Simulation summary

We ran r2SCAN with semicore states on a Zn atom (bonded to 4 O at 1.90 to 2.03 Å) in a-InGaZnO (In:Ga:Zn = 10:1:1) (defect-free, melt-quenched sample 7) (remark: such values missed their lab check; a learned potential made the glass) and found that its ⁶⁷Zn NQCC (C_Q) is 13.7 MHz.
We ran LAK on r2SCAN geometries on a Zn atom (bonded to 4 O; 2.45 Å from the defect) at interstitial H (charge -1; as a hydroxyl; nearest metals Ga at 2.3 Å, Zn at 2.4 Å, Ga at 2.6 Å, Ga at 2.7 Å and Zn at 2.8 Å) in a-GaZnO (Ga:Zn = 1:2) (remark: such values missed their lab check; a learned potential made the glass; it may ionize in a larger cell; metals trap two of the electrons, and in HSE06 such forms are almost never as stable as charge +1) and found that its ⁶⁷Zn NQCC (C_Q) is -22.3 MHz.
When a Zn atom (bonded to 4 O; 3.25 Å from the defect) at an O vacancy holding two H (charge 0; as two H on metals; the missing O was bonded to 1 In and 3 Zn; nearest metals In at 2.0 Å, Zn at 2.1 Å, Zn at 2.1 Å, Zn at 2.3 Å and In at 3.3 Å) in amorphous In-Zn oxide (In:Zn = 1:3) is calculated with LAK on r2SCAN geometries (remark: such values missed their lab check; a learned potential made the glass), the ⁶⁷Zn NQCC (C_Q) is -12.9 MHz.
When a Zn atom (bonded to 4 O; 3.81 Å from the defect) at an O vacancy (charge +2; the missing O was bonded to 1 Ga and 3 Zn; nearest metals Zn at 1.7 Å, Zn at 2.4 Å, Ga at 2.4 Å, Zn at 3.0 Å and Ga at 3.3 Å) in a-InGaZnO (In:Ga:Zn = 1:1:2) is calculated with HSE06 on r2SCAN geometries (remark: such values missed their lab check; a learned potential made the glass; includes a lasting rearrangement of the glass), the ⁶⁷Zn NQCC (C_Q) is -14.1 MHz.
When a Zn atom (bonded to 4 O; 2.82 Å from the defect) at interstitial H (charge -1; as a hydroxyl; nearest metals Ga at 2.4 Å, Zn at 2.5 Å, In at 2.6 Å, Zn at 2.8 Å and Zn at 2.8 Å) in a-InGaZnO (In:Ga:Zn = 1:3:2) is calculated with LAK on r2SCAN geometries (remark: such values missed their lab check; a learned potential made the glass; metals trap two of the electrons, and in HSE06 such forms are almost never as stable as charge +1), the ⁶⁷Zn NQCC (C_Q) is 37.1 MHz.
When a Zn atom (bonded to 4 O at 1.92 to 1.98 Å) in a-GaZnO (Ga:Zn = 1:1) (defect-free, melt-quenched sample 8) is calculated with r2SCAN with semicore states (remark: such values missed their lab check; a learned potential made the glass), the ⁶⁷Zn NQCC (C_Q) is 14.2 MHz.
When a Zn atom (bonded to 4 O and 1 H; to 4 O without the defect; 2.12 Å from the defect) at an O vacancy with one H 2.7 Å away (charge -1; as H on metal; the missing O was bonded to 4 Zn; the metals nearest to the vacant site are Zn at 1.6 Å, Zn at 1.7 Å, Zn at 1.7 Å, Zn at 2.8 Å and Zn at 3.1 Å) in a-InZnO (In:Zn = 1:5) is calculated with HSE06 on r2SCAN geometries (remark: such values missed their lab check; a learned potential made the glass; metals trap two of the electrons, and in HSE06 such forms are almost never as stable as charge +1), the ⁶⁷Zn NQCC (C_Q) is 29.6 MHz.
We ran DFT-r2SCAN on a Zn atom (bonded to 4 O; 3.58 Å from the defect) at an O vacancy (charge +2; the missing O was bonded to 2 In and 2 Zn; nearest metals Zn at 2.1 Å, In at 2.2 Å, In at 2.6 Å, Zn at 2.8 Å and Zn at 3.1 Å) in a-InGaZnO (In:Ga:Zn = 5:1:6) (remark: such values missed their lab check; a learned potential made the glass) and found that its ⁶⁷Zn NQCC (C_Q) is 16.5 MHz and its quadrupolar asymmetry parameter ηQ is 0.84.
When a Zn atom (bonded to 4 O; 3.49 Å from the defect) at interstitial H (charge +1; as a hydroxyl; nearest metals Zn at 2.4 Å, Zn at 2.6 Å, Zn at 3.1 Å, Ga at 3.1 Å and Zn at 3.1 Å) in amorphous Ga-Zn oxide (Ga:Zn = 1:5) is calculated with HSE06 on r2SCAN geometries (remark: such values missed their lab check; a learned potential made the glass), the ⁶⁷Zn NQCC (C_Q) is 40.1 MHz.
When a Zn atom (bonded to 4 O at 1.95 to 2.05 Å) (the 3rd highest in coupling of 3 such) in a-InGaZnO (In:Ga:Zn = 1:1:4) (defect-free, melt-quenched sample 5) is calculated with r2SCAN with semicore states (remark: such values missed their lab check; a learned potential made the glass), the ⁶⁷Zn NQCC (C_Q) is -16.1 MHz.
We ran DFT-r2SCAN on a Zn atom (neighbours O at 1.88, 1.92, 2.03 and 2.06 Å; nearest metal Zn at 2.82 Å; 2.57 Å from the defect) at interstitial H (charge +1; as a hydroxyl; nearest metals Zn at 2.3 Å, Zn at 2.4 Å, In at 2.5 Å, Zn at 2.5 Å and Zn at 2.6 Å) in a-InZnO (In:Zn = 1:2) (remark: such values missed their lab check; a learned potential made the glass) and found that its ⁶⁷Zn NQCC (C_Q) is -28.0 MHz and its quadrupolar asymmetry parameter ηQ is 0.28.
We ran DFT-r2SCAN on a Zn atom (bonded to 4 O; 2.17 Å from the defect) at an O vacancy with one H 2.6 Å away (charge -1; as H on metal; the missing O was bonded to 1 In, 1 Ga and 2 Zn; the metals nearest to the vacant site are Ga at 1.6 Å, In at 1.7 Å, Zn at 2.2 Å, Zn at 2.3 Å and Zn at 3.6 Å) in a-InGaZnO (In:Ga:Zn = 2:1:1) (remark: such values missed their lab check; a learned potential made the glass; metals trap two of the electrons, and in HSE06 such forms are almost never as stable as charge +1; the sign means little, as η is near 1) and found that its ⁶⁷Zn NQCC (C_Q) is -29.2 MHz and its quadrupolar asymmetry parameter ηQ is 0.97.
We ran r2SCAN with semicore states on a Zn atom (bonded to 5 O at 1.96 to 2.32 Å) in amorphous In-Zn oxide (In:Zn = 2:1) (defect-free, quenched sample 5) (remark: such values missed their lab check; a learned potential made the glass) and found that its ⁶⁷Zn NQCC (C_Q) is 25.0 MHz.
We ran DFT-r2SCAN on a Zn atom (bonded to 3 O; to 4 O without the defect; 2.94 Å from the defect) at interstitial H (charge -1; as H on metal; nearest metals Zn at 1.7 Å, In at 1.9 Å, Zn at 2.9 Å, Zn at 3.4 Å and Ga at 3.5 Å) in a-InGaZnO (In:Ga:Zn = 2:1:3) (remark: such values missed their lab check; a learned potential made the glass; usually not the lowest form at this charge; includes a lasting rearrangement of the glass) and found that its ⁶⁷Zn NQCC (C_Q) is 54.2 MHz and its quadrupolar asymmetry parameter ηQ is 0.55.
When a Zn atom (bonded to 4 O; 2.32 Å from the defect) at an O vacancy (charge +2; the missing O was bonded to 1 In, 1 Ga and 1 Zn; nearest metals Zn at 2.3 Å, In at 2.4 Å, Ga at 2.6 Å, In at 3.0 Å and In at 3.2 Å) in a-InGaZnO (In:Ga:Zn = 2:3:1) is calculated with DFT-r2SCAN (remark: such values missed their lab check; a learned potential made the glass; includes a lasting rearrangement of the glass; the sign means little, as η is near 1), the ⁶⁷Zn NQCC (C_Q) is 14.9 MHz and the quadrupolar asymmetry parameter ηQ is 1.
When a Zn atom (bonded to 4 O; 2.54 Å from the defect) at interstitial H (charge +1; as a hydroxyl; nearest metals Ga at 2.4 Å, Zn at 2.5 Å, Ga at 3.2 Å, Ga at 3.3 Å and In at 3.4 Å) in InGaZnO4 (amorphous, quench rate = 270 K/ps) is calculated with DFT-r2SCAN (remark: such values missed their lab check; a learned potential made the glass), the ⁶⁷Zn NQCC (C_Q) is -23.0 MHz and the quadrupolar asymmetry parameter ηQ is 0.46.
When a Zn atom (bonded to 4 O; 3.40 Å from the defect) at an O vacancy (charge +2; the missing O was bonded to 3 Ga; nearest metals Ga at 2.2 Å, Ga at 2.3 Å, Ga at 2.4 Å, Ga at 2.9 Å and Ga at 3.3 Å) in a-GaZnO (Ga:Zn = 5:1) is calculated with LAK on r2SCAN geometries (remark: such values missed their lab check; a learned potential made the glass), the ⁶⁷Zn NQCC (C_Q) is -10.9 MHz.
We ran LAK on r2SCAN geometries on a Zn atom (bonded to 4 O at 1.94 to 1.95 Å) in a-InGaZnO (In:Ga:Zn = 1:3:6) (defect-free, melt-quenched sample 6) (remark: such values missed their lab check; a learned potential made the glass) and found that its ⁶⁷Zn NQCC (C_Q) is 14.9 MHz.
When a Zn atom (bonded to 3 O at 1.83 to 1.90 Å) in amorphous Ga-Zn oxide (Ga:Zn = 2:1) (defect-free, quenched sample 6) is calculated with LAK on r2SCAN geometries (remark: such values missed their lab check; a learned potential made the glass), the ⁶⁷Zn NQCC (C_Q) is 61.0 MHz.